Computed values

* Mn3Fe (P1, #1), (10-1)-oriented surface: r2SCAN meta-GGA surface energy 1.80 J/m2
* LiNdGeO4 (Pbcn, #60), (130)-oriented surface: r2SCAN meta-GGA surface energy 1.12 J/m2
* La2Pd5Cu5 (Cmmm, #65), (110)-oriented surface: r2SCAN meta-GGA surface energy 1.46 J/m2
* SrMg8Hg3Zn4S16 (I-4m2, #119), (114)-oriented surface: r2SCAN meta-GGA surface energy 0.52 J/m2
* Sc2S3 (Fddd, #70), (001)-oriented surface: r2SCAN meta-GGA surface energy 0.59 J/m2
* rock-salt GaTe, (110)-oriented surface: r2SCAN meta-GGA surface energy 0.28 J/m2
* HfZnAl (Imma, #74), (013)-oriented surface: r2SCAN meta-GGA surface energy 1.89 J/m2
* SmNb2N4 (Cmcm, #63), (111)-oriented surface: r2SCAN meta-GGA surface energy 1.50 J/m2